DFT results

Formula & Space group & Theory & Result & experiment \\
\hline
FeRh4Si2 & Pnma & r2SCAN meta-GGA & density 9.49 g/cm^3; decomposition energy (negative if stable) 99 meV atom⁻¹; crystal binding energy relative to isolated atoms 5.69 eV per atom; N(EF) 0.52 per eV per atom & - \\
orthorhombic AgCdGaTe3 & No. 20 & r2SCAN+rVV10 & density 5.89 g/cm^3; decomposition energy (negative if stable) 7 meV atom⁻¹; crystal binding energy relative to isolated atoms 2.85 eV per atom & - \\
orthorhombic MgV3O7 & No. 62 & r2SCAN+U & density 3.65 g/cm^3; decomposition energy (negative if stable) 30 meV atom⁻¹ & - \\
rhombohedral Sm2TlTe & No. 166 & r2SCAN+rVV10 & density 8.56 g/cm^3; N(EF) 0.45 per eV per atom & - \\
tetragonal Ti3Sn2O10 & No. 136 & r2SCAN+rVV10 & density 5.44 g/cm^3; decomposition energy (negative if stable) 34 meV atom⁻¹; crystal binding energy relative to isolated atoms 6.12 eV per atom & - \\
tetragonal Cu4Hg8Ga3IrS16 & No. 82 & r2SCAN meta-GGA & density 6.55 g/cm^3; decomposition energy (negative if stable) 80 meV atom⁻¹; crystal binding energy relative to isolated atoms 2.93 eV per atom & - \\
BaBiAs2 & C2/m & r2SCANh & density 6.59 g/cm^3; decomposition energy (negative if stable) 32 meV atom⁻¹ & - \\
monoclinic Sb3Te2S2 & No. 12 & r2SCAN+rVV10 & density 5.52 g/cm^3; decomposition energy (negative if stable) 119 meV atom⁻¹; crystal binding energy relative to isolated atoms 2.89 eV per atom; N(EF) 0.24 per eV per atom & - \\
PdSbSe & P213 & r2SCAN meta-GGA & density 7.82 g/cm^3; decomposition energy (negative if stable) -71 meV atom⁻¹; crystal binding energy relative to isolated atoms 3.49 eV per atom; N(EF) 0.42 per eV per atom & density = 8.09 g/cm³ (milotaite, calculated from X-ray cell) \\
trigonal SbTe & No. 164 & r2SCAN+rVV10 & density 6.39 g/cm^3; decomposition energy (negative if stable) 2 meV atom⁻¹; crystal binding energy relative to isolated atoms 2.76 eV per atom; N(EF) 0.02 per eV per atom & - \\
Y6In2O & Fm-3m & r2SCAN+rVV10 & density 5.75 g/cm^3; decomposition energy (negative if stable) 51 meV atom⁻¹; crystal binding energy relative to isolated atoms 4.81 eV per atom; N(EF) 0.58 per eV per atom & - \\
tetragonal HfTi4N4 & No. 87 & DFT (PBEsol) & density 7.31 g/cm^3; decomposition energy (negative if stable) 44 meV atom⁻¹; N(EF) 0.47 per eV per atom & - \\